| Formula | Symmetry | System | Theory | Remark | Result |
|---|---|---|---|---|---|
| AuCu5Sn3Bi3 | P3m1 | Ag substituting for Cu (site 1 of 5), 1 in 15 | HSE06 | - | density of states within about 0.4 eV of the Fermi energy 0.349 states/eV per atom |
| rhombohedral CuNiCo4 | R3 | Al_Co (next to 6 Co, 3 Cu and 3 Ni), 1-in-16 replacement | HISS | doubtful: the cell isn't fully relaxed | density of states within about 0.4 eV of the Fermi energy 0.270 states/eV per atom; electron spin polarization in an energy window around EF -11.76 %; net spin magnetic moment per cell 34.14 μB; maximum local spin moment 2.314 μB |
| TiW3N4 | Imm2 | neutral N interstitial, 32-atom cell | optB88-vdW | - | density of states within about 0.4 eV of the Fermi energy 0.350 states/eV per atom |
| monoclinic Sn4Pd | C2/m | Pb_Sn (site 3 of 3), 1-in-24 replacement | vdW-DF3-opt2 | - | density of states within about 0.4 eV of the Fermi energy 0.460 states/eV per atom |
| Sr2Cu3O5 | Cmmm | - | r2SCAN | - | density of states within about 0.4 eV of the Fermi energy 0.258 states/eV per atom |
| InGa5N5Sb | P3m1 | - | HISS | - | density of states within about 0.4 eV of the Fermi energy 0.069 states/eV per atom |
| monoclinic Ni5Pd2CoFe | Cm | - | PBEsol | - | density of states within about 0.4 eV of the Fermi energy 1.107 states/eV per atom; electron spin polarization in an energy window around EF -59.85 %; Voigt–Reuss–Hill shear modulus 93.50 GPa; modulus of elasticity (Hill average) 245.2 GPa; ω_max(Γ) of the simulation cell 270.6 cm^-1; maximum local spin moment 2.876 μB |
| tetragonal In5PtBa | P4/mmm | V_Ba⁰, simulation box of 28 atoms | HISS | - | density of states within about 0.4 eV of the Fermi energy 0.328 states/eV per atom |
| cubic WV2 | Fd-3m | - | SCAN+rVV10 | - | density of states within about 0.4 eV of the Fermi energy 0.626 states/eV per atom |
| monoclinic BiNi2SbAsP | P2_1 | - | HSE06 | - | density of states within about 0.4 eV of the Fermi energy 0.263 states/eV per atom |
| IrRh2 | I41/amd | - | r2SCAN | - | density of states within about 0.4 eV of the Fermi energy 1.184 states/eV per atom |
| Ni4CuIn | F-43m | neutral Ni vacancy, 24-atom cell | HISS | - | density of states within about 0.4 eV of the Fermi energy 0.302 states/eV per atom; electron spin polarization in an energy window around EF -11.21 %; net spin magnetic moment per cell 10.03 μB; maximum local spin moment 0.992 μB |